| formula | system | method | remark | harmonic frequency [cm-1] | harmonic wavenumber ν̃ of the deuterated analogue (D instead of H) [cm-1] |
|---|---|---|---|---|---|
| α-cristobalite SiO2(101) with 4.9 single silanols per nm² | band of the Si-O stretch of OH bonded to Si (the higher in wavenumber of 2 such; one mode per cell) at the reacting site after the step Zn-O-H* + Hf(NMe2)4 → Zn-O-Hf(NMe2)3* + HNMe2 (earlier: ZnMe2 binds at O-H and loses Me as CH4, then H2O replaces the grafted group's Me with OH, releasing CH4), 1.6 nm² cell | r²SCAN+rVV10 | such values missed their lab check in r2SCAN+rVV10; the product may have lower forms | 994 | 988 |